Calculated properties

Calculations on Zn-site-doped ZnO (P63mc, [Sc]/([Sc]+[Zn]) = 2.78%, N_Sc = 1.2×10²¹ cm⁻³) (non-SOC calculation, ordered array of neutral impurities, host at its undoped r2SCAN lattice constants) with HSE06 on r²SCAN geometries (remark: not checked against measurements) yield a Fermi level relative to the conduction band minimum of the undoped host at the same electron concentration with a jellium background of 1.214 eV.

Calculations on the electron-induced dipolar dissociation of gaseous AsF3 into F⁻ and AsF2⁺ with CCSD(T)//ωB97X-D3(BJ) (remark: not checked against measurements) yield a thermochemical threshold at 0 K of 10.72 eV.

Calculations on a self-trapped hole center in the peroxide configuration (q = +2) in amorphous In-Ga-Zn oxide (1:4:1 cation ratio) (on atoms within a few Å of an O site at the top of the valence band, originally bonded to Ga at 1.86 Å, Zn at 2.01 Å, Zn at 2.03 Å, Zn at 2.19 Å, Fermi level at the conduction band minimum, against the perfect film) with DFT-r2SCAN (remark: a learned potential made the glass; not checked against measurements, and a related check on crystals missed; one site in one model; the holes would rather be in the valence band) yield an E_form, charge state +2 of 3.68 eV.

With HSE06 on r²SCAN geometries, we obtain for an In atom (bonded to 5 O; 3.09 Å from the defect) at an O vacancy (charge 0; the missing O was bonded to 1 In, 1 Ga and 1 Zn; nearest metals Zn at 1.6 Å, Ga at 1.8 Å, In at 2.5 Å, Zn at 2.6 Å and In at 3.1 Å) in a-InGaZnO4 at a low density of 5.24 g/cm³ (remark: such values missed their lab check, which had only other elements; a learned potential made the glass; the sign means little, as η is near 1) a nuclear quadrupole interaction constant C_Q(¹¹⁵In) of 165 MHz.